Relaxed structures from a DFT study of the step O-H* + TaCl5 → O-TaCl4* + HCl on hydroxylated monoclinic HfO2(-111), with 2.3 terminal OH and 2.3 bridging OH per nm²

They can include metastable forms, forms that only their symmetry keeps from distorting, and reference structures, such as a clean host or a free molecule. Many lattices were held, and may come from another functional. Learned potentials proposed many of the starting structures, and made any amorphous part.

A slab (4 Cl, 11 H, 36 Hf, 78 O and 1 Ta atoms), relaxed in r2SCAN+rVV10 with the first 45 atoms held:
130
Lattice="11.8704 0 0 -4.9449 11.0328 0 0 0 24" pbc="T T F"
H 5.751 0.775 4.754
H 0.148 4.439 4.75
H 6.411 8.122 4.751
O 6.536 0.742 5.306
O 0.933 4.409 5.303
O 7.196 8.091 5.304
H 7.313 2.317 5.539
H 1.708 5.995 5.537
H -3.897 9.674 5.537
O 7.827 3.063 5.944
O 2.221 6.74 5.943
O -3.384 10.418 5.944
O 10.59 0.437 6.467
O 4.985 4.115 6.467
O -0.62 7.793 6.467
O 4.18 0.523 6.641
O -1.425 4.201 6.641
O 4.84 7.878 6.641
Hf 9.5 2.307 7.013
Hf 3.895 5.984 7.013
Hf -1.71 9.662 7.013
O 1.743 1.992 7.059
O 8.008 5.67 7.058
O 2.403 9.348 7.057
Hf 6.26 0.164 7.235
Hf 3.756 2.563 7.218
Hf 0.655 3.841 7.234
Hf -1.849 6.241 7.217
Hf 6.92 7.519 7.234
Hf 4.416 9.918 7.217
O 8.253 0.694 7.278
O 2.648 4.372 7.278
O -2.957 8.05 7.277
Hf 0.508 0.409 7.537
Hf 6.774 4.087 7.537
Hf 1.168 7.764 7.537
O 5.817 2.116 7.938
O 0.213 5.793 7.937
O 6.478 9.47 7.937
O -0.556 2.245 8.128
O 5.71 5.923 8.128
O 0.104 9.6 8.128
O 8.502 3.201 8.478
O 2.897 6.879 8.478
O -2.708 10.556 8.478
O 3.695 2.751 9.179
O -1.906 6.455 9.19
O 4.364 10.124 9.181
O 6.601 0.143 9.536
O 1.006 3.822 9.529
O 7.285 7.514 9.547
O 0.209 0.291 9.69
O 6.476 3.984 9.685
O 0.86 7.659 9.691
Hf 5.494 1.977 10.038
Hf 6.154 9.334 10.041
Hf -0.122 5.662 10.052
Hf -0.266 2.277 10.287
O -1.383 4.086 10.341
Hf 6 5.966 10.285
O 4.883 7.772 10.339
Hf 0.381 9.633 10.332
O 4.225 0.41 10.391
O 9.631 1.676 10.426
O 4.024 5.37 10.418
O -1.595 9.031 10.426
Hf 8.515 3.491 10.497
Hf 2.901 7.18 10.493
Hf -2.69 10.842 10.505
Hf 8.357 0.119 10.72
Hf 2.757 3.808 10.708
Hf -2.834 7.46 10.765
O 1.779 1.778 11.103
O 8.042 5.476 11.105
O 2.412 9.165 11.093
O 7.236 1.947 11.236
O 1.633 5.636 11.233
O -3.977 9.312 11.288
O 4.556 3.026 11.563
O -1.066 6.65 11.622
O 5.191 10.329 11.591
O -0.269 2.572 12.305
O 6.014 6.27 12.313
O 0.306 9.828 12.385
O 8.812 3.501 12.647
O 3.224 7.201 12.64
O -2.365 10.839 12.733
O 2.423 3.688 12.779
O 3.086 11.024 12.814
O -3.142 7.368 12.883
Hf 1.472 1.708 13.235
Hf 7.744 5.348 13.232
Hf 2.118 9.032 13.226
O 5.595 1.408 13.473
Hf 7.603 1.928 13.543
Hf 4.496 3.264 13.517
O -0.002 5.049 13.512
Hf 1.999 5.604 13.527
Hf -3.661 9.333 13.519
O 0.213 0.13 13.626
Hf -1.08 6.813 13.637
O 6.27 8.772 13.561
Hf 5.129 10.576 13.551
O 6.517 3.766 13.686
O 0.917 7.428 13.659
Hf -1.261 3.446 13.791
Hf 4.998 7.16 13.776
Hf -0.566 10.93 13.891
O 9.666 1.562 14.144
O 4.064 5.264 14.118
O 3.268 1.762 14.233
O -2.359 5.274 14.298
O 3.923 9.007 14.295
O -1.673 8.836 14.437
O 0.431 2.698 14.825
O 6.642 6.314 14.785
O 1.179 10.059 14.781
H 0.951 3.449 15.231
H 1.661 10.751 15.292
O 1.744 4.95 15.433
O 7.305 1.401 15.473
H 7.086 6.531 15.63
O -3.807 9.338 15.624
H 2.51 4.92 16.013
H 8.054 1.418 16.075
Cl -0.476 7.128 16.355
Ta -2.299 8.744 16.44
Cl -1.102 10.923 16.42
Cl 8.361 6.808 17.15
Cl -2.355 9.355 18.679

A slab (4 Cl, 11 H, 36 Hf, 78 O and 1 Ta atoms), relaxed in rev-vdW-DF2 with the first 45 atoms held:
130
Lattice="11.8704 0 0 -4.9449 11.0328 0 0 0 24" pbc="T T F"
H 5.751 0.775 4.754
H 0.148 4.439 4.75
H 6.411 8.122 4.751
O 6.536 0.742 5.306
O 0.933 4.409 5.303
O 7.196 8.091 5.304
H 7.313 2.317 5.539
H 1.708 5.995 5.537
H -3.897 9.674 5.537
O 7.827 3.063 5.944
O 2.221 6.74 5.943
O -3.384 10.418 5.944
O 10.59 0.437 6.467
O 4.985 4.115 6.467
O -0.62 7.793 6.467
O 4.18 0.523 6.641
O -1.425 4.201 6.641
O 4.84 7.878 6.641
Hf 9.5 2.307 7.013
Hf 3.895 5.984 7.013
Hf -1.71 9.662 7.013
O 1.743 1.992 7.059
O 8.008 5.67 7.058
O 2.403 9.348 7.057
Hf 6.26 0.164 7.235
Hf 3.756 2.563 7.218
Hf 0.655 3.841 7.234
Hf -1.849 6.241 7.217
Hf 6.92 7.519 7.234
Hf 4.416 9.918 7.217
O 8.253 0.694 7.278
O 2.648 4.372 7.278
O -2.957 8.05 7.277
Hf 0.508 0.409 7.537
Hf 6.774 4.087 7.537
Hf 1.168 7.764 7.537
O 5.817 2.116 7.938
O 0.213 5.793 7.937
O 6.478 9.47 7.937
O -0.556 2.245 8.128
O 5.71 5.923 8.128
O 0.104 9.6 8.128
O 8.502 3.201 8.478
O 2.897 6.879 8.478
O -2.708 10.556 8.478
O 3.691 2.751 9.193
O -1.911 6.455 9.203
O 4.359 10.123 9.195
O 1.01 3.824 9.543
O 6.604 0.143 9.55
O 7.288 7.515 9.562
O 0.209 0.288 9.706
O 6.476 3.979 9.701
O 0.86 7.655 9.707
Hf 5.494 1.975 10.051
Hf -0.122 5.661 10.066
Hf 6.154 9.333 10.055
Hf -0.264 2.277 10.31
Hf 6.002 5.965 10.309
O 4.222 0.409 10.41
O 9.63 1.671 10.442
O -1.387 4.084 10.361
O 4.023 5.363 10.433
O 4.879 7.769 10.361
O -1.596 9.025 10.442
Hf 0.383 9.633 10.358
Hf 8.509 3.483 10.516
Hf 2.896 7.172 10.512
Hf -2.697 10.836 10.522
Hf 2.755 3.801 10.741
Hf 8.355 0.113 10.753
Hf -2.835 7.455 10.796
O 1.776 1.777 11.133
O 8.04 5.472 11.136
O 2.412 9.161 11.125
O 7.23 1.939 11.274
O 1.628 5.629 11.272
O -3.98 9.305 11.324
O 4.56 3.017 11.601
O 5.195 10.324 11.626
O -1.062 6.644 11.659
O -0.278 2.566 12.342
O 6.005 6.259 12.352
O 0.3 9.819 12.423
O 8.813 3.495 12.682
O 3.226 7.194 12.677
O 2.422 3.679 12.827
O -2.364 10.836 12.766
O -3.14 7.359 12.929
O 3.084 11.014 12.859
Hf 1.471 1.7 13.281
Hf 7.744 5.338 13.277
Hf 2.117 9.024 13.272
O 5.593 1.393 13.525
Hf 7.602 1.92 13.601
Hf 4.493 3.248 13.566
O -0.003 5.041 13.561
Hf 1.999 5.598 13.584
O 6.27 8.76 13.602
Hf -3.657 9.328 13.573
Hf 5.126 10.563 13.598
O 0.211 0.124 13.687
Hf -1.086 6.809 13.686
O 0.915 7.423 13.724
Hf -1.263 3.435 13.85
O 6.516 3.757 13.751
Hf 4.997 7.147 13.836
Hf -0.573 10.908 13.956
O 9.662 1.551 14.212
O 4.06 5.252 14.187
O 3.263 1.747 14.304
O 9.507 5.264 14.366
O 3.922 8.994 14.362
O -1.672 8.84 14.497
O 6.65 6.305 14.845
O 1.183 10.048 14.844
O 0.433 2.689 14.887
H 0.959 3.453 15.299
H 1.672 10.762 15.348
O 7.298 1.374 15.541
O 1.735 4.937 15.501
H 7.097 6.51 15.706
O -3.821 9.325 15.687
H 8.057 1.387 16.148
H 2.51 4.901 16.085
Cl -0.49 7.123 16.426
Ta -2.311 8.736 16.527
Cl -1.098 10.911 16.503
Cl 8.344 6.796 17.251
Cl -2.391 9.369 18.765

A slab (4 Cl, 11 H, 36 Hf, 78 O and 1 Ta atoms), relaxed in PBEsol with the first 45 atoms held:
130
Lattice="11.8704 0 0 -4.9449 11.0328 0 0 0 24" pbc="T T F"
H 5.751 0.775 4.754
H 0.148 4.439 4.75
H 6.411 8.122 4.751
O 6.536 0.742 5.306
O 0.933 4.409 5.303
O 7.196 8.091 5.304
H 7.313 2.317 5.539
H 1.708 5.995 5.537
H -3.897 9.674 5.537
O 7.827 3.063 5.944
O 2.221 6.74 5.943
O -3.384 10.418 5.944
O 10.59 0.437 6.467
O 4.985 4.115 6.467
O -0.62 7.793 6.467
O 4.18 0.523 6.641
O -1.425 4.201 6.641
O 4.84 7.878 6.641
Hf 9.5 2.307 7.013
Hf 3.895 5.984 7.013
Hf -1.71 9.662 7.013
O 1.743 1.992 7.059
O 8.008 5.67 7.058
O 2.403 9.348 7.057
Hf 6.26 0.164 7.235
Hf 3.756 2.563 7.218
Hf 0.655 3.841 7.234
Hf -1.849 6.241 7.217
Hf 6.92 7.519 7.234
Hf 4.416 9.918 7.217
O 8.253 0.694 7.278
O 2.648 4.372 7.278
O -2.957 8.05 7.277
Hf 0.508 0.409 7.537
Hf 6.774 4.087 7.537
Hf 1.168 7.764 7.537
O 5.817 2.116 7.938
O 0.213 5.793 7.937
O 6.478 9.47 7.937
O -0.556 2.245 8.128
O 5.71 5.923 8.128
O 0.104 9.6 8.128
O 8.502 3.201 8.478
O 2.897 6.879 8.478
O -2.708 10.556 8.478
O 3.698 2.757 9.18
O -1.906 6.461 9.191
O 4.366 10.126 9.181
O 6.602 0.148 9.537
O 1.006 3.829 9.531
O 7.286 7.517 9.549
O 0.213 0.292 9.689
O 6.48 3.984 9.685
O 0.864 7.66 9.69
Hf 5.493 1.974 10.032
Hf -0.125 5.661 10.047
Hf 6.155 9.329 10.035
Hf -0.261 2.281 10.286
O -1.387 4.086 10.331
Hf 6.003 5.971 10.287
O 4.88 7.771 10.333
Hf 0.384 9.638 10.333
O 4.222 0.412 10.382
O 9.633 1.68 10.433
O 4.025 5.373 10.425
O -1.593 9.035 10.434
Hf 8.512 3.492 10.499
Hf 2.897 7.182 10.497
Hf -2.696 10.842 10.509
Hf 8.36 0.122 10.723
Hf 2.758 3.813 10.711
Hf -2.832 7.466 10.775
O 1.774 1.783 11.104
O 8.035 5.479 11.111
O 2.408 9.168 11.098
O 7.235 1.946 11.242
O 1.631 5.636 11.241
O -3.977 9.31 11.292
O 4.558 3.023 11.561
O -1.068 6.647 11.623
O 5.192 10.322 11.587
O -0.27 2.587 12.303
O 6.012 6.282 12.317
O 0.305 9.839 12.384
O 8.811 3.506 12.647
O 3.222 7.203 12.644
O -2.367 10.846 12.736
O 2.43 3.691 12.779
O 3.092 11.028 12.81
O -3.136 7.374 12.892
Hf 1.469 1.714 13.24
Hf 7.742 5.349 13.237
Hf 2.111 9.039 13.234
O 5.599 1.423 13.486
Hf 7.61 1.934 13.53
Hf 4.493 3.265 13.514
O 0.001 5.058 13.52
Hf 2.001 5.612 13.52
Hf -3.656 9.345 13.529
Hf 5.127 10.574 13.545
O 0.208 0.138 13.626
Hf -1.086 6.811 13.642
O 6.274 8.78 13.582
O 6.519 3.767 13.702
O 0.917 7.432 13.682
Hf -1.253 3.446 13.799
Hf 5 7.162 13.785
Hf -0.558 10.936 13.899
O 4.056 5.269 14.135
O 9.664 1.566 14.153
O 3.272 1.765 14.238
O -2.359 5.272 14.299
O 3.926 9.01 14.29
O -1.665 8.843 14.442
O 0.442 2.718 14.817
O 6.642 6.311 14.79
O 1.193 10.095 14.777
H 0.98 3.515 15.202
H 1.696 10.856 15.234
O 7.313 1.31 15.449
O 1.731 4.886 15.415
H 7.106 6.546 15.641
O -3.802 9.373 15.627
H 8.096 1.292 16.024
H 2.522 4.822 15.975
Cl -0.536 7.078 16.341
Ta -2.293 8.752 16.433
Cl -1.099 10.915 16.422
Cl 8.298 6.868 17.166
Cl -2.275 9.329 18.678
